Calculated properties

bare rutile SnO2(110), ordered monolayer of the phosphonic acid C12H27O3P (R-PO(OH)2 → RPO3H* + H*, R = dodecyl, H* on a surface anion)
functional: r2SCAN+rVV10 on rev-vdW-DF2 geometries
remark: not checked against measurements; sensitive to the slab's thickness; a small difference, which magnifies errors; at one density or more, a proton has passed between the heads, so the equation gives their average form; at one density or more, protons moved, so the layer isn't quite the equation's product
differential reaction energy per molecule from 2.33 to 3.11 molecules/nm² (negative = favorable): -3.1 eV

bare Cu(111), ordered monolayer of the phosphonic acid C4H11O3P (R-PO(OH)2 → RPO3* + H2, R = butyl)
functional: rev-vdW-DF2
remark: not checked against measurements; a small difference, which magnifies errors; at one density or more, the molecules pull a cation off the surface, and may etch it
differential reaction energy per molecule from 4.55 to 5.21 molecules/nm² (negative = favorable): 0.7 eV

bare (111)-oriented rhodium surface, ordered monolayer of the phosphonic acid C10H6F17O3P (R-PO(OH)2 → RPO3* + H2, R = 1H,1H,2H,2H-perfluorodecyl)
functional: rev-vdW-DF2
remark: not checked against measurements; a small difference, which magnifies errors
differential reaction energy per molecule from 2.30 to 2.68 molecules/nm² (negative = favorable): -2.0 eV
differential reaction energy per molecule from 2.68 to 3.22 molecules/nm² (negative = favorable): -1.7 eV